- vapor-phase conversion of ZrHF3 and BH3 into ZrH2F2 and BH2F by exchange of ligands: CCSD(T)//ωB97X-D3(BJ) (remark: not checked against measurements) enthalpy of reaction at 298 K 86.6 kJ mol⁻¹
- aqueous Si-N bond-breaking etch reaction between two HF molecules and the Si(NHSiH3)F2-NHSiH3 cluster model of SiN_x, 1 M pre-complexed etchant, +3 explicit H2O, associative route: PBE0-D3(BJ)/SMD//B3LYP-D4 (remark: this method missed its lab check) Gibbs free energy of association of the separated reactants into the reactant complex at 25 °C 26.7 kJ mol⁻¹, Gibbs free energy of the first transition state (Si-F bond formation and H transfer) relative to the separated reactants at 25 °C 45.7 kJ mol⁻¹, relative free energy ΔG of the adduct IM1 at 25 °C (separated reactants taken as zero) 23.2 kJ mol⁻¹, relative Gibbs energy of the adduct INT2 (25 °C, separated reactants as zero) 0.5 kJ mol⁻¹, free energy of adduct intermediate IM3 with respect to the isolated reactants at 25 °C 19.4 kJ mol⁻¹, free energy ΔG of the fourth reaction intermediate referenced to infinitely separated reactants (adduct, 25 °C) -26.8 kJ mol⁻¹
- clean C54 TiSi2(001) surface, surface Ti atom (bonded to H and 7 Si, and to B of the adsorbate; level with the adsorbate-free surface's top heavy atom) beside intact adsorbed BH3, adsorbate coverage of 0.64 per nm²: r2SCAN+rVV10 (remark: the thin slab distorts; the surface is metastable, as it has a lower form; a bond of the surface opens) interatomic distance between bonded Ti and H atoms 2.08 Å, shortest Ti–Si bond length 2.50 Å, largest bonded Ti–Si distance 2.92 Å, interatomic distance of the Ti-B bond (substrate to adsorbate) 2.80 Å
- ZnF2 (110), reaction Zn(acnac)* + F* → Zn vacancy + ZnF(acnac)(g) (acnac = 4-iminopent-2-en-2-olate) at a top Zn atom (originally bonded to 5 F), surface area of 1.65 nm² per cell: rev-vdW-DF2//r2SCAN+rVV10 (remark: not checked against measurements) desorption energy of the volatile etch product 3.10 eV
- InGaZnO4 (R3m) with B on 11.1% of the Zn sites (1.4×10²¹ cm⁻³), crystal with Ga and Zn in separate layers, periodic array of neutral dopants, at the undoped r2SCAN lattice, site symmetry m, no spin-orbit coupling: TASK on r2SCAN geometries (remark: not checked against measurements; another form is close in energy, and other methods may prefer it) Fermi energy E_F above the conduction-band minimum (CBM) 1.237 eV
- bare Al(111) substrate, ordered monolayer of the alkyne C6H10 (R-C≡CH → RCC* + ½ H2, R = butyl), 4.15 molecules per square nanometre, with 2 in the computational cell: rev-vdW-DF2 (remark: this kind of calculation missed its lab check) monolayer height, measured from the uncoated surface's highest atom to the molecules' highest atom with H omitted 5.8 Å
- H-covered Si(111), reaction GeH3SiH3(g) + H* → SiH3* + GeH4(g) (exchange with a surface group; the molecule's Si atom gives one of its own H atoms to the leaving group, and takes the surface's) at a surface Si atom, 1.15 nm² cell: transition-state theory on HSE06-D3(BJ)//r2SCAN+rVV10 (remark: not checked against measurements) base-10 logarithm of the forward reaction rate constant (s⁻¹) from the adsorbed complex at 800 °C 3.8
- non-crystalline In-Zn oxide of metal composition In:Zn = 5:1, In atom (bonded to 6 O; 2.43 Å from the defect) at an O vacancy holding two H (charge +2; as one H on metal and a hydroxyl; the missing O was bonded to 3 In; nearest metals In at 2.0 Å, In at 2.3 Å, In at 2.7 Å, Zn at 2.8 Å and In at 3.5 Å): LAK on r2SCAN geometries (remark: such values missed their lab check, which had only other elements; a learned potential made the glass) QCC C_Q for In-115 135 MHz
- gaseous Ta(NMe2)2, name: bis(dimethylamido)tantalum: G0W0@ωB97X-D3(BJ)//ωB97X-D3(BJ) (remark: not checked against measurements) binding energy of occupied level 7 counted down from the HOMO, degenerate levels counted once 11.7 eV, binding energy of occupied level 8 counted down from the HOMO, degenerate levels counted once 13.3 eV, binding energy of occupied level 9 counted down from the HOMO, degenerate levels counted once 14.0 eV, binding energy of occupied level 10 counted down from the HOMO, degenerate levels counted once 15.3 eV, binding energy of occupied level 11 counted down from the HOMO, degenerate levels counted once 15.6 eV, binding energy of occupied level 12 counted down from the HOMO, degenerate levels counted once 15.6 eV
- SiO2 on polar 4H-SiC surfaces, Si vacancy (charge -2; 5.8 Å into the 4H-SiC from the interface at the Si face (0001) of 4H-SiC; nearest its centre are C at 1.9 Å, C at 1.9 Å and C at 2.1 Å) in a stack: PBEsol on HSE06 geometries (remark: atoms' shifts narrowly missed their lab check; one small model of the interface) mean defect-induced chemical shift of the carbon 1s binding energy (initial state, 2 atoms at 1.9 Å from the defect centre) -2.25 eV, defect-induced initial-state C 1s CLS of a single atom at 2.1 Å from the centre of the defect -1.11 eV, defect-induced initial-state Si 2p CLS of a single atom at 2.3 Å from the centre of the defect 0.13 eV, defect-induced initial-state C 1s CLS of a single atom at 2.5 Å from the centre of the defect -0.09 eV, defect-induced chemical shift of the silicon 2p binding energy (initial state, one atom, 3rd highest value among 3 environments at 2.9 Å from the defect centre) -1.28 eV, initial-state Si 2p binding-energy shift caused by the defect, mean over 2 atoms 2.9 Å from the defect's centre, the 2nd highest in value of 3 sorts there -1.16 eV
- TaSi2 (#180), S_i, minimum-energy configuration, S uptake from S2 gas: r2SCAN+rVV10 on rescaled r2SCAN geometries (remark: not checked against measurements) heat of solution without zero-point correction 4.46 eV, ΔE_sol (with r2SCAN ZPE correction) 4.50 eV
- the reaction Cu(P(CH3)3)(Cp)* → Cu(P(CH3)3)* + (Cp)* on Al-terminated θ-CuAl2(001) precovered with 6.6 CH3 per nm², 1.83 nm² cell: harmonic transition-state theory on rev-vdW-DF2 (remark: this method missed its lab check on clean surfaces' barriers; the surface itself rearranges; the saddle has no imaginary mode on a rigid slab; the layer rearranges into a higher form than its reference, and a lower one may exist; may be too fast, as any rise to the separated fragments isn't counted) log10 of the forward rate coefficient in s⁻¹ at 200 °C 5.3, log10 of the forward rate coefficient in s⁻¹ at 300 °C 6.2, log10 of the forward rate coefficient in s⁻¹ at 400 °C 6.8
- an O vacancy near the interface of amorphous La2O3 on amorphous HfO2, 4.9 Å into the amorphous La2O3 from interface 1, at a site bonded to 4 La, Fermi level at the VBM of amorphous La2O3, against O2 molecules: HISS (remark: one site in one model; not converged with the cell's size; not checked against measurements) formation energy of the +1 charge state 1.64 eV
- Q³ α-cristobalite SiO2(101) surface (4.9 SiOH nm⁻²), loss peak (mostly the O-H stretch of hydrogen-bonded OH bonded to Si; the lower in wavenumber of 2 such) in the infrared difference spectrum (after less before, reacting groups only, field normal to the surface, 20 cm-1 line width) of the step In-O-H* + HfCl4 → In-O-HfCl3* + HCl (earlier: InMe3 binds at O-H and loses Me as CH4, then H2O replaces the grafted group's Me with OH, releasing CH4 (twice)), in-plane cell area of 1.6 nm²: r2SCAN+rVV10 (remark: such values missed their lab check in r2SCAN+rVV10; the product may have lower forms) vibrational frequency in the harmonic approximation 3330 cm⁻¹
- amorphous In-Ga-Zn-O (In:Ga:Zn = 2:1:1), In atom (bonded to 6 O; 3.97 Å from the defect) at an O vacancy holding one H (charge +1; as H on metal; the missing O was bonded to 1 In, 2 Ga and 1 Zn; nearest metals Ga at 1.8 Å, Zn at 1.8 Å, In at 2.2 Å, Ga at 2.9 Å and In at 3.7 Å): LAK on r2SCAN geometries (remark: such values missed their lab check, which had only other elements; a learned potential made the glass) QCC C_Q for In-115 137 MHz
- AlH3Cl adsorbed on Al-terminated Ni2Al3(10-11): rev-vdW-DF2 adsorbate net charge from Bader charge analysis -1.29 e, ΔΦ upon adsorption (1 adsorbate per 1.21 nm²) 0.70 eV, highest-frequency harmonic mode of the adsorbate 1524 cm⁻¹
- sapphire (Al2O3), Hf_Al-La_Al complex, charge +1, atom: Hf with 6 O at 2.01 to 2.07 Å, part of the defect: r2SCAN ΔSCF (remark: such values missed their lab check, which had only other elements; the frozen core may make Hf's shifts 10 to 20% too large) Hf 4f core-level shift with respect to Hf_Al in the +1 charge state -0.33 eV, initial-state component of the Hf 4f XPS chemical shift, referenced to hafnium substituting for aluminum in the +1 charge state -0.32 eV, final-state contribution to the Hf 4f core-level shift relative to Hf on the Al site in charge state +1 -0.01 eV
- CH2CHCH2-precovered Rh(111) (3.0 CH2CHCH2 per nm²) with adsorbed CH3CH2I, in-plane cell area 1.01 nm²: RPBE//rev-vdW-DF2 (remark: the same calculation in rev-vdW-DF2 missed its lab check on clean surfaces) surface binding energy of the adsorbate, E_b (negative if bound) 0.31 eV, change in E_ads with respect to the pristine surface (positive = less strongly bound) 0.63 eV
- TiC (#225), cleavage along the (210) plane: r2SCAN (remark: this method missed its lab check; may depend on the slab's thickness; leaves out plastic flow and lattice trapping) critical mode-I stress intensity factor from the Griffith criterion 1.62 MPa m^0.5
- a single In adatom at a B step (with a triangular microfacet) of Au(111): transition-state theory on PBEsol with r2SCAN+rVV10's prefactor (remark: the same calculation in r2SCAN+rVV10 missed its lab check on barriers) k_terrace per path for hopping (T = 25 °C) 4.5e+10 s⁻¹
- interstitial O in amorphous In-Ga-Zn oxide (In:Ga:Zn = 3:1:1), at a site where it rests at charge 0 as a peroxide ion, with O bonded to Zn at 1.99 Å, In at 2.18 Å, and O bonded to In at 2.15 Å, In at 2.24 Å, In at 2.64 Å: HSE06 (relaxed in HSE06) (remark: a learned potential made the glass; not checked against measurements, and a related check on crystals missed; one site in one model; includes a lasting rearrangement of the glass) effective two-electron correlation energy (U_eff) -1.05 eV
- Sn on Ni's site in amorphous Ni50Ta50, mean over sites: r2SCAN (remark: not checked against measurements; a learned potential made the glass; only 1 site gave a value; sites were chosen for an easy hop of the host's atom) E_m into a neighbouring V_Ni 2.94 eV
- zinc blende CdS (#216), Pt_i: DD-RSH-CAM (remark: a lower state may be missing; this method missed its lab check on levels) zero-phonon line for electron capture in charge state +1 1.50 eV, lattice relaxation energy for electron capture by the +1 charge state 0.46 eV, average phonon energy ⟨ħω⟩ for electron trapping at a defect of charge +1 30 meV, S (Huang–Rhys, lower bound) for e⁻ capture at q = +1 15.6, classical barrier for electron capture by multiphonon emission at a center of charge +1 0.59 eV, luminescence band maximum for radiative capture of an electron by the defect with charge +1 1.04 eV
- β-Si3N4(0001) with 6.0 OH and 6.0 NH per nm², ordered monolayer of the silanetriol C6H3F5O3Si (O-H* + R-Si(OH)3 → O-Si(OH)2R* + H2O, R = pentafluorophenyl), 4 molecules per nm², 2 per cell: r2SCAN+rVV10 on rev-vdW-DF2 geometries (remark: this kind of calculation missed its lab check; such changes were mostly too negative; the silanes aren't cross-linked) work function shift relative to the uncoated surface, from the vacuum potential step in the absence of band bending -0.48 eV